r²SCAN run on monoclinic LaInGa2O6 [C2/c] finished: calculated smallest valence-to-conduction band separation at the same k-point = 3.47 eV